Calculated properties

formula, system, method, remark, thermochemical threshold energy at 0 K [eV]
the gas-phase ion-pair formation e⁻ + P(SiH3)2 → P(SiH3)⁻ + SiH3⁺ + e⁻, -, B2GP-PLYP-D3(BJ)//ωB97X-D3(BJ), not checked against measurements, 9.35
SiHI2 + Br⁻ channel of DEA to gaseous SiHBrI2, -, ωB97M-V//ωB97X-D3(BJ), not checked against measurements, 0.50
SbCl(g) + e⁻ → Sb(g) + Cl⁻(g), -, B2GP-PLYP-D3(BJ)//ωB97X-D3(BJ), not checked against measurements, -0.43
the gas-phase dissociative ionization e⁻ + ZnCl(dmp) → ZnCl + dmp⁺ (rearranged) + 2 e⁻, dmp: 3-dimethylaminopropyl, r2SCAN-D4//ωB97X-D3(BJ), not checked against measurements, 8.52